Calculated properties

| Formula | Symmetry | System | Theory | Remark | Result |
|---|---|---|---|---|---|
| V3SeCl7 | P63mc | (10-13) surface | DFT (r2SCAN) | may be polar | surface energy 0.20 J/m2 |
| ScRhGe | P6̄2m | - | DFT (r2SCAN) | - | density 7.44 g/cm³; energy above competing phases -64 meV/atom; cohesive energy 5.50 eV/atom; states at Fermi level 0.33 per eV per atom |
| PmAg₃Te₃ | R3̄ | - | DFT (r2SCAN) | - | bulk modulus 39 GPa |
| NaGeSbO₅ | C2/c | - | DD-r²SCANH with spin-orbit coupling | - | excess of the least direct gap over the band gap by DD-r2SCANH 0.00 eV |
| (001) Ruddlesden-Popper Sr₂TiO₄ surface | - | - | r²SCAN+rVV10 | - | ionization energy 4.24 eV |
| Pd₁₅WSe₃₂ | P1̄ | - | DFT (r2SCAN) | - | volume 20.8 Å³/atom |
| (112) La₂ZnSnBi₃ surface | P4̄m2 | - | DFT (r2SCAN) | - | adsorption energy of whole NH3 in r2SCAN -1.04 eV |
| GaAl7Si16O40(O2)4 | P1 | - | hybrid DFT (HSE06) | - | computed band gap 5.58 eV |
| BaYFe₂O₅ | Pmma | - | hybrid DFT (HSE06) | - | lead of parallel spins over the best other order -161 meV per magnetic atom |
| Li3Ga7 | R-3m | (10-14) surface | DFT (r2SCAN) | - | work function 4.04 eV |
| (110) Sr₆In₂O surface | Fm3̄m | - | DFT (r2SCAN) | on the first side of (110), with the saddle 0.02 eV below the gas | barrier to splitting gaseous NH3 in r2SCAN 0.00 eV |
| Y5Sn4 | Pnma | (100) surface | DFT (r2SCAN) | - | surface energy 1.08 J/m2 |